Simulation summary

We ran r²SCAN ΔSCF on r²SCAN+rVV10 geometries on a C atom (in C10H29N5Ta; bonded to 3 H and N; C-N 1.46 Å; one of 7 alike) of reacted Ta(NMe2)5 (split into C8H23N4Ta (on N and Si), H (on N) and C2H6N (on Si)) on bare β-Si3N4 (0001) surface (coverage 0.67 per nm²) (remark: its lab check passed, but had no case like this; the surface is metastable, as it has a lower form; other products may be lower) and found that its C 1s BE (vs. E_vac of the adsorbate-free surface, one-point calibration to experiment) is 291.52 eV. When a C atom (in C5H8O2; bonded to H and 2 C) of reacted acetylacetone (enol) (turned into C6H11O2 (with CH3 from the slab, on Si)) on amorphous SiO2 terminated with 2.1 OSiMe3 and 2.1 OH per nm² (coverage 0.69 per nm²) is calculated with r²SCAN ΔSCF on r²SCAN+rVV10 geometries (remark: its lab check passed, but had no case like this; one small patch, and a learned potential made the glass; the surface is metastable, as it has a lower form; other products may be lower), the C 1s BE (vs. E_vac of the adsorbate-free surface, one-point calibration to experiment) is 288.72 eV.